Crystal & Symmetry & System & Method & Remark & Isotropic hyperfine constant a_iso of ¹³⁹La [MHz] & Anisotropic ¹³⁹La hyperfine coupling constant b (A∥ = a + 2b) [MHz] \\
\hline
ordered Hf0.5Zr0.5O2 & Pc & La–La complex (La_Zr–La_Zr), polar orthorhombic phase, Hf and Zr in alternate (001) planes, charge -1, spin 1/2, about C1 symmetry, nucleus: La with 8 O at 2.23 to 2.97 Å, part of the defect, 5.79 Å from the atom with the most spin & HSE06 hybrid DFT & this charge is never the stable one; the isotropic part lacks core polarization & -0.44 & 0.11 \\
hexagonal La2O3 & P-3m1 & N–H complex (N_O–H_i), charge +1, spin 1/2, on the O site with 6 La at a mean 2.73 Å, about C1 symmetry, nucleus: La with 6 O at 2.32 to 2.76 Å and 1 N at 2.80 Å, 2.8 Å from the atom with the most spin & PBEsol on HSE06 geometries & this charge is never the stable one; another electronic state than HSE06's; the isotropic part lacks core polarization & -1.68 & 22.7 \\